At the PET-OMAD-S (machine-learned potential) level, Al6N4PAs (space group P3m1) shows a lowest optical phonon at the zone centre (negative if imaginary) of 49.07 cm⁻¹.

According to HISS, delafossite ScCuO2 (space group R-3m) (remark: without LO-TO splitting) has a highest zone-center phonon of 724 cm⁻¹.

At the OFR2 level, ScTiV2P2 (space group I4mm) shows a density of states within about 0.2 eV of the Fermi level of 0.383 states/eV per atom.

According to r2SCAN meta-GGA, LiSc2NbO6 (space group R3) (remark: without LO-TO splitting) has a highest zone-center phonon of 733 cm⁻¹.

According to r²SCAN+rVV10, Mo2SSe2Te (space group P3m1) has a volume of 20.8 Å³ per atom.

According to GGA-PBEsol, AlNbO4 (space group I4_1md) (+0.75% shear strain between [001] and [100]) has an energy relative to the unstrained cell of 0.198 meV/atom and a shear stress of 0.822 GPa.

According to HSE06 hybrid DFT, InGa3P4 (space group P3m1) (-3.6% biaxial strain in the (10-10) plane) has a theoretical band gap of 1.23 eV.

According to optB88-vdW, ZrRh3B (space group Pm-3m) has a lowest optical phonon at the zone centre (negative if imaginary) of 108.2 cm⁻¹.

At the vdW-DF2 level, H4GeNCl3 (space group R3) shows a lowest optical phonon at the zone centre (negative if imaginary) of 62.57 cm⁻¹.

At the HSE06 hybrid DFT level, TaMoIr2 (space group Pmmm) shows a density of states within about 0.2 eV of the Fermi level of 0.603 states/eV per atom and a mean Fermi velocity of 5.920 10⁵ m/s.

At the GGA-PBEsol level, YNiSiN (space group P4/nmm) shows an elastic constant C33 of 336.0 GPa, an elastic constant C44 of 102.1 GPa, a Poisson's ratio (Hill average) of 0.287, a longitudinal speed of sound in a polycrystal of 6.791 km/s, a transverse speed of sound in a polycrystal of 3.712 km/s and an elastic Debye temperature of 520.2 K.

As measured, unstrained GeTe (R3m) has an optical gap of 0.8 eV (crystalline, approximate absorption edge, probably Burstein-shifted above the true gap). At the GGA-PBEsol level, α-GeTe (space group R3m) (+1% biaxial strain in the (0001) plane, other dimensions held) shows a theoretical band gap of 0.48 eV.

According to HSE06 hybrid DFT, AuAsO2 (space group P2_1/m) (+1.6% biaxial strain in the (001) plane, other dimensions held) has a theoretical band gap of 2.33 eV.

According to DFT-LDA, Mg3RhAg2 (space group P4/mmm) has a volume of 16.0 Å³ per atom.

According to HSE06 hybrid DFT, Ag2CdVS2Te2 (space group Fmm2) (remark: doubtful) has a theoretical band gap of 0.20 eV.

According to GGA-PBEsol, Y2ScZn (space group P4mm) has an elastic constant C13 of 40.28 GPa, an elastic constant C33 of 74.03 GPa, an elastic constant C44 of 38.01 GPa, a Drude plasma energy (mean over directions) of 2.692 eV, a Drude plasma energy (in the basal plane) of 2.979 eV and a Drude plasma energy (along c) of 1.996 eV.

At the HSE06 hybrid DFT level, Zr2HfS2Se4 (space group P3m1) shows a theoretical smallest direct gap of 1.672 eV.

At the GGA-PBEsol level, Co2CuAl2 (space group Cm) shows a lattice constant a of 4.582 Å, a lattice constant b of 2.644 Å, a lattice constant c of 9.975 Å, a density of 6.548 g/cm³, a mean distance to the nearest neighbour of 2.462 Å and a mean distance from Cu to its 12 nearest neighbours of 2.598 Å.

At the HSE06 hybrid DFT level, ZnSe (space group P6422) shows a highest zone-centre vibration of the computed cell of 226.8 cm⁻¹.

At the DD-r²SCANH level, SnAsSe (space group Pnna) shows a theoretical band gap of 1.90 eV.

According to optB88-vdW, CdHg2ZnS4 (space group I-42m) (remark: without LO-TO splitting) has a highest zone-center phonon of 311 cm⁻¹.

According to r2SCAN meta-GGA, Ca2ZnO2ClBr (space group I4mm) has a volume of 17.7 Å³ per atom.

At the MACE-MPA-0 (machine-learned potential) level, LaNiP (space group I4_1md) shows a volume of 19.1 Å³ per atom.

According to PET-OMat-S (machine-learned potential), HfZr5Rh4Cu2 (space group I4mm) (+3% biaxial strain in the (110) plane) has an energy relative to the unstrained cell of -0.877 meV/atom and a mean in-plane stress, positive in tension of 0.083 GPa.